crystal & space group & system & theory & remark & result \\
\hline
MgCu5 & No. 155 & - & r²SCAN & - & resistivity ρ at 300 K 4.3 micro-ohm cm \\
AlCo3V2 & No. 123 & - & PET-OMat-S (machine-learned potential) & without LO-TO splitting & highest phonon wavenumber at q = 0 (without LO–TO splitting) 356 1/cm \\
CuMgP & No. 216 & - & PBE0 & - & computed electronic band gap 2.27 eV \\
MgAg2Zn3 & P6/mmm & - & OFR2 & - & average volume per atom 16.8 Å³ per atom \\
CoMnZrGe & No. 216 & - & GGA-PBEsol & without LO-TO splitting & highest phonon wavenumber at q = 0 (without LO–TO splitting) 247 1/cm \\
InGaB2N4 & Amm2 & +2.4% uniaxial strain along [010] & r²SCAN & - & maximum first-shell B–neighbour separation r_max 1.846 Å; average transverse strain -0.477 % \\
DyAg3Ga2 & P6/mmm & on the lattice of DyCu3Ga2 & GGA-PBEsol & - & average nearest-neighbor distance 2.574 Å; mean distance between the silver site and the 8 closest atoms 2.543 Å \\
KRbS & P42/mmc & - & GGA-PBEsol & - & electron band mass 0.35 m0 \\